Calculated properties

TaPd₉InGa in I4/mmm, no. 139 by GGA-PBEsol → formation energy from the elements -0.51 eV atom⁻¹
ordered CdTe₀.₂₅Se₀.₅S₀.₂₅ in Cm, no. 8 by HSE06 hybrid DFT → cell volume per atom 29.6 Å³/atom
Cr₄GeSe₈ in F4̄3m, no. 216, neutral V_Cr center, simulation box of 26 atoms by HSE06 hybrid DFT → density of states N(E) averaged over approximately E_F ± 0.4 eV 0.121 states/eV per atom, spin polarization near the Fermi level 63.80 %, total magnetic moment per cell 17.75 μB, max. atomic spin moment m_s 3.056 μB
Ba₂IrPtGe in P4/nmm, no. 129, neutral V_Ir center, simulation box of 30 atoms by HSEsol → density of states N(E) averaged over approximately E_F ± 0.4 eV 0.338 states/eV per atom
Ca2LaGa6 in P-31m, neutral Ga vacancy, 54-atom cell by DFT-LDA → density of states N(E) averaged over approximately E_F ± 0.4 eV 0.525 states/eV per atom
RbPdF6 in R-3m, (11-20) surface, 11.6 Å film by HSE06 hybrid DFT (remark: doubtful: it includes the strain energy of another functional's geometry) → surface energy 0.01 J/m^2
LaSnBi₂ in P4/mmm, no. 123, neutral Bi_Sn center, simulation box of 32 atoms by r²SCAN+SOC → density of states N(E) averaged over approximately E_F ± 0.4 eV 0.620 states/eV per atom
Y6Cu2ZnAg3 in I4mm by r2SCAN meta-GGA → B_0 71 GPa
Pt₃Ni in Pmmm, no. 47 by r2SCAN meta-GGA → density of states N(E) averaged over approximately E_F ± 0.4 eV 1.176 states/eV per atom, spin polarization near the Fermi level -32.57 %, max. atomic spin moment m_s 0.973 μB
Mg3PtAu2 in P4/mmm, (101) surface, 6.0 Å film by HSE06 hybrid DFT → workfunction 3.87 eV
CuAlSSe in Cc, no. 9, (0 1 0) face, 3.8 Å thick by HISS → valence band maximum below the vacuum level 7.03 eV
double perovskite Sr2AlTaO6 in Fm-3m, Bi substituting for Sr, 1 in 8 by OFR2 → total magnetic moment per cell 0.996 μB, max. atomic spin moment m_s 0.448 μB